First-principles data

CaAgGa (Pnma, No. 62) by r²SCAN -> 300 K resistivity of 8-nm-wide square nanowires from r2SCAN, corrected for spin-orbit interaction where applicable 38.0 μΩ cm, r2SCAN Drude scattering time τ of electrons at room temperature, including any SOC correction 10.7 fs, r2SCAN Ziman electron-phonon resistivity at 77 K, SOC-corrected where applicable 5.39 μΩ cm, plasma frequency (r2SCAN, with any SOC correction) 4.05 eV, r2SCAN phonon-limited temperature coefficient of resistivity α at room temperature with any correction for spin-orbit coupling 0.349 % per K, ρ_max/ρ_min over directions (r2SCAN, SOC-corrected where applicable) 1.75